- Li2In5 (P4/mbm): DFT (r2SCAN) mean Bader basin volume V_Bader of Li 3.9 Å3, mean Bader basin volume V_Bader of In 30.4 Å3
- Sc3Ru2In (P4/mmm): DFT (r2SCAN) mean Bader basin volume V_Bader of Sc 10.9 Å3, mean Bader basin volume V_Bader of Ru 24.5 Å3, mean Bader basin volume V_Bader of In 28.2 Å3
- Ni3Cu13 (Amm2): DFT (r2SCAN) mean Bader basin volume V_Bader of Ni 11.3 Å3, mean Bader basin volume V_Bader of Cu 11.2 Å3
- La2Ga3 (Cmce): DFT (r2SCAN) mean Bader basin volume V_Bader of La 25.0 Å3, mean Bader basin volume V_Bader of Ga 24.2 Å3
- SmIr2Si2 (P4/nmm): DFT (r2SCAN) mean Bader basin volume V_Bader of Sm 16.8 Å3, mean Bader basin volume V_Bader of Ir 23.1 Å3, mean Bader basin volume V_Bader of Si 10.7 Å3
- HgCdGeSe4 (I-4): r2SCAN+rVV10 mean Bader basin volume V_Bader of Hg 26.3 Å3, mean Bader basin volume V_Bader of Cd 21.5 Å3, mean Bader basin volume V_Bader of Ge 15.9 Å3, mean Bader basin volume V_Bader of Se 30.3 Å3
- Au2Zn2In (I4/mmm): DFT (r2SCAN) mean Bader basin volume V_Bader of Au 23.0 Å3, mean Bader basin volume V_Bader of Zn 13.4 Å3, mean Bader basin volume V_Bader of In 19.1 Å3
- Ba2RhPtIn6 (Immm): DFT (r2SCAN) mean Bader basin volume V_Bader of Ba 30.6 Å3, mean Bader basin volume V_Bader of Rh 22.6 Å3, mean Bader basin volume V_Bader of Pt 26.7 Å3, mean Bader basin volume V_Bader of In 28.7 Å3